[r2SCAN] Ga6AlN2P5 in Cm: lattice constant a = 12.10 Å, lattice constant b = 3.685 Å, lattice constant c = 10.92 Å
[r2SCAN] Ca2PtAu in Amm2: lattice constant a = 4.477 Å, lattice constant b = 3.955 Å, lattice constant c = 10.79 Å
[r2SCAN] Ni₇Pt₂Fe₃ in P-4m2, tetragonal: lattice constant a = 3.625 Å, lattice constant c = 10.77 Å
[PBEsol] ZnBaP, (010) slab, about 12 Å thick (on the ordered crystal's own axes): lattice constant a = 6.656 Å, lattice constant b = 11.39 Å, mean distance to the nearest neighbour = 2.647 Å, height between the outermost atoms = 10.65 Å
[r2SCAN] InSbSe₃, Hg substituting for In (HgIn) in a sheet, 1 in 4: lattice constant a = 3.938 Å, lattice constant b = 6.925 Å, height between the outermost atoms = 6.952 Å, mean distance from the doped site to its 6 nearest neighbours = 2.931 Å, change in area per atom = -0.238 %
[r2SCAN] Hf₃Si₃N₈ in C2, monoclinic: lattice constant a = 9.278 Å, lattice constant b = 7.335 Å, lattice constant c = 6.596 Å
[PBEsol] galena (PbS) in Fm-3m, Er substituting for Pb, 1 in 16: lattice constant a = 5.888 Å, mean distance from the doped site to its 6 nearest neighbours = 2.823 Å, change in volume per atom = -0.790 %
[r2SCAN] PtCoF₆ in R-3, rhombohedral: lattice constant a = 4.987 Å, lattice constant c = 13.66 Å; vs observed: a = 5, c = 13.82 Å (LiSbF6 type, powder)
[r2SCAN] NiLa₅Te₂ in Pbam, orthorhombic: lattice constant a = 8.306 Å, lattice constant b = 12.85 Å, lattice constant c = 4.634 Å, density = 6.770 g/cm³, mean distance to the nearest neighbour = 2.991 Å, shortest distance between two atoms = 2.688 Å
[r2SCAN] CsSrBr3 in R-3: lattice constant a = 8.152 Å, lattice constant c = 23.52 Å
[r2SCAN] Si₈CGe₇ in Pm, monoclinic, Sn substituting for Si (SnSi) (site 3 of 8), 1 in 16: lattice constant a = 6.665 Å, lattice constant b = 3.852 Å, lattice constant c = 12.77 Å, mean distance from the doped site to its 4 nearest neighbours = 2.516 Å, change in volume per atom = 2.084 %
[r2SCAN] TiNi₃Y₂Ge₄ in P-4m2, tetragonal, Mn substituting for Ni (MnNi) (8-fold site), 1 in 12: lattice constant a = 3.994 Å, lattice constant c = 10.41 Å, mean distance from the doped site to its 8 nearest neighbours = 2.635 Å, change in volume per atom = -0.105 %
[r2SCAN] ordered Ba₀.₇₅Sr₀.₂₅Mg in P4/mmm, tetragonal: lattice constant a = 4.344 Å, lattice constant c = 17.22 Å
[r2SCAN] Hf₂CN₄ in P-3m1, trigonal, Bi substituting for Hf (BiHf), 1 in 8: lattice constant a = 3.549 Å, lattice constant c = 8.088 Å, mean distance from the doped site to its 4 nearest neighbours = 2.234 Å, change in volume per atom = 2.562 %
[r2SCAN] Hg₂Cd₄Se₃Te₃ in P3m1, trigonal, Au substituting for Hg (AuHg) (next to 1 Se and 3 Te), 1 in 6: lattice constant a = 4.469 Å, lattice constant c = 22.00 Å, mean distance from the doped site to its 4 nearest neighbours = 2.670 Å, change in volume per atom = -1.084 %
[HSE06] ordered Zr₀.₅Ti₀.₅GeO₄ in Cmm2, orthorhombic: lattice constant a = 6.381 Å, lattice constant b = 6.491 Å, lattice constant c = 6.017 Å, density = 5.495 g/cm³, mean distance to the nearest neighbour = 1.911 Å, shortest distance between two atoms = 1.868 Å
[r2SCAN] ilmenite TiNiO₃ in R-3, rhombohedral, Sc substituting for Ni (ScNi), 25% Sc (remark: not the ground state): lattice constant a = 5.054 Å, lattice constant c = 13.93 Å, mean distance from the doped site to its 6 nearest neighbours = 2.108 Å, change in volume per atom = 2.685 %
[r2SCAN] ordered In₀.₅Ga₁.₅Se₂Te in Cm, monoclinic: lattice constant a = 13.26 Å, lattice constant b = 4.056 Å, lattice constant c = 11.88 Å
[r2SCAN] Nb4W3Mo2 in P-3m1: lattice constant a = 4.540 Å, lattice constant c = 8.401 Å, density = 12.35 g/cm³, mean distance to the nearest neighbour = 2.741 Å, shortest distance between two atoms = 2.702 Å
[r2SCAN] AlPd₄ in P2₁3, cubic, Ni substituting for Pd (NiPd) (site 1 of 2), 3.12% Ni: lattice constant a = 6.632 Å, mean distance from the doped site to its 12 nearest neighbours = 2.638 Å, change in volume per atom = -0.821 %
[r2SCAN] TiPtSi in Pnma, Zr substituting for Ti, 1 in 8: lattice constant a = 6.393 Å, lattice constant b = 3.808 Å, lattice constant c = 7.374 Å, mean distance from the doped site to its 15 nearest neighbours = 2.986 Å, change in volume per atom = 1.424 %
[r2SCAN] Lu₂MgGe₂ in P4/mbm, tetragonal: lattice constant a = 7.108 Å, lattice constant c = 4.131 Å
[r2SCAN] W₅Ta₂ in R-3m, rhombohedral, Mo substituting for W (MoW) (next to 4 Ta and 4 W), 1 in 20: lattice constant a = 4.521 Å, lattice constant c = 19.43 Å, mean distance from the doped site to its 8 nearest neighbours = 2.758 Å, change in volume per atom = -0.042 %
[r2SCAN] InAl2P2Sb in Cm, N substituting for P (next to 3 Al and 1 In), 1 in 12: lattice constant a = 13.44 Å, lattice constant b = 4.079 Å, lattice constant c = 5.788 Å, mean distance from the doped site to its 4 nearest neighbours = 2.079 Å, change in volume per atom = -3.328 %